First-principles data

[r²SCAN+rVV10 with HSE06 band edges] rhombohedral RbYS2(10-11) covered by orthorhombic BaBr2(101): valence offset (film less substrate) = -1.94 eV, conduction offset (film less substrate) = 0.0303 eV
[a dielectric-dependent hybrid with spin–orbit coupling] junction between La0.5Y0.5InO3 and Ba0.5Sr0.5TiO3 on a (001) NdScO3 substrate: hole barrier from the first layer into the second = -0.258 eV, calculated first layer's gap = 4.83 eV, calculated second layer's gap = 3.18 eV
[r²SCAN+rVV10 with HSE06 band edges] cubic CdSe(110) covered by rhombohedral CaCN2(01-12): valence offset (film less substrate) = -0.0559 eV, conduction offset (film less substrate) = 3.41 eV
[r²SCAN+rVV10] tetragonal Fe2B(211) grown on cubic AlP(110) (remark: this method failed a lab check: work of separation): work of separation = 1.94 J/m²
[dielectric-dependent PBE0] amorphous Al0.9Ho0.1O1.5/GaN heterojunction (remark: a learned potential made the glass; 4f levels left out): calculated insulator gap = 7.11 eV
[r²SCAN+rVV10 with HSE06 band edges] hexagonal WSe2(0001) covered by monoclinic As2Se3(010): valence offset (film less substrate) = -0.483 eV, conduction offset (film less substrate) = 0.0660 eV
[r²SCAN+rVV10 with HSE06 band edges] tetragonal GeO2(110) covered by cubic RbAu(110): valence offset (film less substrate) = 3.84 eV, conduction offset (film less substrate) = 0.269 eV
[r²SCAN+rVV10] Pnna BiNbO4(100) on P42/mnm SnO2(101), fit 2: work of separation = 1.82 J/m², shortest distance across = 2.00 Å, interface dipole = -0.328 eV
[r²SCAN+rVV10] tetragonal HgCdTe2(001) [zincblende (100)] grown on monoclinic Al2O3(100): work of separation = 0.277 J/m², shortest distance across = 3.00 Å, interface dipole = 0.250 eV
[r²SCAN+rVV10] P212121 GeF2(100) on Pnma NaMgF3(010): work of separation = 0.369 J/m², shortest distance across = 1.99 Å, interface dipole = 0.178 eV
[r²SCAN+rVV10] tetragonal MgF2(100) grown on trigonal Te(10-10): work of separation = 0.273 J/m², shortest distance across = 3.08 Å, interface dipole = 0.630 eV
[r²SCAN+rVV10] monoclinic CuAl(10-1) grown on rhombohedral RbLuS2(10-11) (remark: this method failed a lab check: work of separation): work of separation = 0.639 J/m²